DFT results

At the DFT-r2SCAN level, the (0001) surface of Bi2Ag3Cs3 (space group R-3m) shows a VBM depth below vacuum of 2.64 eV. According to DFT-r2SCAN, the (11-20) surface of NiPbSr3O6 (space group R-3c) has a VBM depth below vacuum of 2.91 eV. According to DFT-PBEsol, the (10-1) surface of double perovskite TaScCa2O6 has a VBM depth below vacuum of 5.97 eV. According to DFT-r2SCAN, the (101) surface of InO (space group I4/mmm) has a VBM depth below vacuum of 5.28 eV. At the DFT-r2SCAN level, the (111) surface of Ga4GeS4 (space group Pa-3) shows a VBM depth below vacuum of 6.03 eV. According to r2SCAN+rVV10, the (130) surface of PbRbBr3 (space group Cmcm) has a VBM depth below vacuum of 5.71 eV. At the DFT-r2SCAN level, the (001) surface of SnBeCu2Te4 (space group I-42m) shows a VBM depth below vacuum of 4.71 eV. At the DFT-r2SCAN level, the (0001) surface of SrBa3Sb2O9 (space group P63/m) shows a VBM depth below vacuum of 3.82 eV. At the r2SCAN+rVV10 level, the (102) surface of BeCu2SiTe4 (space group I-42m) shows a VBM depth below vacuum of 5.06 eV. According to r2SCAN+rVV10, the (100) surface of Cd5Al2Te8 (space group I-4m2) has a VBM depth below vacuum of 5.54 eV. At the DFT-r2SCAN level, the (210) surface of Ga2O3 (space group Pbcn) shows a VBM depth below vacuum of 7.72 eV. According to DFT-r2SCAN, the (0001) surface of LaLi3As2 (space group P-3m1) has a VBM depth below vacuum of 3.33 eV. According to r2SCAN+rVV10, the (010) surface of SnZn2SiN4 (space group Pc) has a VBM depth below vacuum of 5.15 eV. At the r2SCAN+rVV10 level, the (10-14) surface of RbSbTe2 (space group R-3m) shows a VBM depth below vacuum of 4.35 eV. At the DFT-r2SCAN level, the (11-2) surface of Ti3ZrCa4Si4O20 (space group P-1) shows a VBM depth below vacuum of 6.73 eV. At the DFT-r2SCAN level, the (001) surface of Hg2Rb3Cl2F5 (space group I4/mmm) shows a VBM depth below vacuum of 6.24 eV. At the r2SCAN+rVV10 level, the (0001) surface of Mg2Al2S5 (space group P-3m1) shows a VBM depth below vacuum of 5.57 eV. According to r2SCAN+rVV10, the (100) surface of BaZn(CN2)2 (space group Pbca) has a VBM depth below vacuum of 5.00 eV. At the DFT-r2SCAN level, the (010) surface of columbite Nb2CaO6 shows a VBM depth below vacuum of 7.63 eV. According to r2SCAN+rVV10, the (110) surface of CdMgTe2 (space group I-42d) has a VBM depth below vacuum of 5.85 eV. At the r2SCAN+rVV10 level, the (010) surface of Zn2TeS (space group Cm) shows a VBM depth below vacuum of 5.78 eV. According to r2SCAN+U, the (0001) surface of SrNi4O8 (space group R-3m) has a VBM depth below vacuum of 2.63 eV. At the DFT-r2SCAN level, the (211) surface of cubic LaAlO3 (space group Pm-3m) shows a VBM depth below vacuum of 6.50 eV. At the DFT-r2SCAN level, the (0001) surface of BiGeTe3 (space group P-31m) shows a VBM depth below vacuum of 5.34 eV. According to DFT-r2SCAN, the (110) surface of Y3O4Br (space group Cmcm) has a VBM depth below vacuum of 6.16 eV. According to DFT-r2SCAN, the (010) surface of wurtz-stannite CdLi2GeO4 has a VBM depth below vacuum of 6.43 eV. At the DFT-r2SCAN level, the (100) surface of InSbO3 (space group Pna21) shows a VBM depth below vacuum of 6.22 eV. According to DFT-r2SCAN, the (001) surface of ZrTl2Te3 (space group P21/m) has a VBM depth below vacuum of 3.99 eV. At the DFT-r2SCAN level, the (101) surface of AgVN2 (space group I-42d) shows a VBM depth below vacuum of 5.42 eV. At the DFT-r2SCAN level, the (20-1) surface of Zr2ON2 (space group C2/m) shows a VBM depth below vacuum of 6.14 eV. According to DFT-r2SCAN, the (102) surface of LiMg2InTe4 (space group I-42m) has a VBM depth below vacuum of 5.65 eV. According to DFT-r2SCAN, the (100) surface of MnGa2Se4 (space group I-4) has a VBM depth below vacuum of 5.93 eV.